We ran r2SCAN on SrCuRuO5 (space group #15) and found that its computed band gap of the insulating spin channel is 0.42 eV.
When PbCuF6 (space group P-1) is calculated with r²SCAN+U, the magnetic moment is 0.00 μ_B/atom.